DFT results

Crystal  Space group  Case  Method  Remark  Result
single Cd atom on freestanding 1H-phase MoSe2 monolayer with both Se atoms removed from each of two neighbouring columns  -  -  rev-vdW-DF2 on r²SCAN+rVV10 geometries  not checked against measurements  energy barrier for passing through the monolayer from the landing site 0.64 eV
B4 ZnO  -  In–Na complex (In_{Zn}–Na_{Zn}), charge 0, Cs symmetry, local vibrational mode: the only one, in a phonon gap  r²SCAN  -  KE(defect Na)/KE(mode) 0.30; normalized kinetic energy distribution (KED) weight of the Zn atom contributing most to the mode out of 5 nearby 0.10; squared amplitude of the normalised mass-weighted eigenvector on a nearby Zn atom (2nd largest value among 5 such atoms) 0.09; squared amplitude of the normalized mass-weighted eigenvector on a nearby Zn atom (3rd largest value among 5 such atoms) 0.08; normalized kinetic energy distribution (KED) weight of the Zn atom contributing 4th most to the mode out of 5 nearby 0.07; normalized kinetic energy distribution (KED) weight of the Zn atom contributing 5th most to the mode out of 5 nearby 0.07
one W atom filling a single Ti vacancy 0.8 Å beneath the Si/Ti-terminated (210) facet of TiSi  -  a > c > b  BEEF-vdW on rescaled rev-vdW-DF2 geometries  the same calculation in rev-vdW-DF2 missed its lab check on pure metals  W_Ti defect formation energy with chemical potentials from solid W and solid Ti 1.11 eV; E_segr from a like site at 5.1 Å depth to this site (negative if exothermic) -0.19 eV
aqueous oxidation of the Si-Si bond of SiH2(NH2)-SiH3 (a cluster model of silicon-rich nitride) by H2O2  -  stepwise oxidation mechanism, 3 additional explicit waters, etchant concentration 1 mol/L  ωB97M-V/C-PCM//B3LYP-D4  this method missed its lab check; probably too high, as this functional overestimates saddles with a long O-O bond  Gibbs energy of the third transition state relative to the separated reactants (2 Si-O bonds form, Si-Si breaks and O-O breaks, 25 °C) 47.8 kJ/mol
Au  Fm-3m  interstitial F, most stable site, F next to 4 Au, F taken from HF with release of H2  r²SCAN+rVV10 on rescaled r²SCAN geometries  not checked against measurements  energy of solution ΔE_sol (ZPE not included) 2.66 eV; solution energy including r2SCAN zero-point energy 2.60 eV
amorphous indium gallium zinc oxide with an atomic ratio of In:Ga:Zn = 2:3:1  -  O atom (bonded to 2 In, 1 Ga and 1 Zn; 3.25 Å from the defect) at an O vacancy with one H 2.9 Å away (charge -1; as H on metal; the missing O was bonded to 2 In and 2 Ga; the metals nearest to the vacant site are Zn at 0.9 Å, In at 2.2 Å, In at 2.4 Å, Ga at 2.6 Å and Zn at 3.4 Å)  LAK on r²SCAN geometries  such values missed their lab check; a learned potential made the glass; metals trap two of the electrons, and in HSE06 such forms are almost never as stable as charge +1  ¹⁷O QCC (C_Q) -3.19 MHz
Sn(OH)3-NHSn(OH)3 + OH⁻ reaction in water (Sn–N cleavage, cluster model of an oxidized Sn nitride surface)  -  microsolvated by 3 additional H2O, c(etchant) = 1 mol/L, bond hydrolysis  ωB97M-V/SMD//B3LYP-D4  this method missed its lab check; the metal has fewer neighbors than in many solids, so may react far more easily than its film; the metal may hold too few waters; ωB97M-V's barriers on metals are below measured ones; forms with a further bridge, which can be much lower, were left out  in vacuo electronic energy contribution to the free energy of activation at 25 °C 44.2 kJ mol⁻¹; continuum solvation contribution to ΔG‡ at 25 °C 20.3 kJ mol⁻¹; ΔZPE‡ at 25 °C -2.1 kJ mol⁻¹; thermal correction to ΔH‡ at 25 °C (ZPE not included) -1.3 kJ mol⁻¹; activation entropy term −TΔS‡ at 25 °C 2.0 kJ mol⁻¹
amorphous In-Ga-Zn oxide (In:Ga:Zn = 2:1:2)  -  O atom (bonded to 1 In and 2 Ga at 1.84 to 2.20 Å), defect-free, quenched sample 5  LAK on r²SCAN geometries  such values missed their lab check; a learned potential made the glass  ¹⁷O QCC (C_Q) 5.23 MHz
indium gallium oxide (amorphous, 2 In per 1 Ga)  -  O atom (bonded to 3 In; 1.80 Å from the defect) at an O vacancy holding two H (charge +2; as one H on metal and a hydroxyl; the missing O was bonded to 2 In and 2 Ga; nearest metals Ga at 1.9 Å, In at 2.2 Å, In at 2.3 Å, Ga at 3.3 Å and Ga at 3.5 Å)  r²SCAN  such values missed their lab check; a learned potential made the glass  ¹⁷O QCC (C_Q) 4.16 MHz; EFG asymmetry parameter η 0.31
amorphous In-Ga-Zn oxide (In:Ga:Zn = 1:4:1)  -  Ga atom (bonded to 5 O; 2.53 Å from the defect) at interstitial H (charge +1; as a hydroxyl; nearest metals Ga at 2.5 Å, Ga at 2.6 Å, Ga at 2.6 Å, Ga at 3.1 Å and Ga at 3.2 Å)  r²SCAN  such values missed their lab check; a learned potential made the glass  ⁷¹Ga QCC (C_Q) 15.2 MHz; EFG asymmetry parameter η 0.47
amorphous SiO2 with 4.1 OH per nm²  -  band of the Si-O stretch of O bonded to Hf and Si (mixed with the C-C stretch of CH3 bonded to C; the higher in wavenumber of 2 such; one mode per cell) at the reacting site before the step (O)2Hf(NEtMe)2* + H2O → (O)2Hf(NEtMe)(OH)* + HNEtMe (earlier: Hf(NEtMe)4 binds at O-H and loses NEtMe as HNEtMe, then the grafted group loses NEtMe as HNEtMe to another O-H), 1.5 nm² cell  r²SCAN+rVV10  one small patch, and a learned potential made the glass  mean bond distance of the stretching bonds 1.600 Å; Cartesian force constant of the bonded pair projected onto the bond axis 27.6 eV/Å²; weight of the assigned motion in the band 36 %
Al(acac)(CH3)2* → Al(CH3)2* + acac* on the Al-terminated Ni2Al3(10-11) surface  -  acac: acetylacetonate  RPBE//rev-vdW-DF2  DFT didn't follow the whole path  ETS − EIS, with the adsorbed reactant as initial state 0.88 eV; transition-state energy relative to the gas-phase reactant 0.01 eV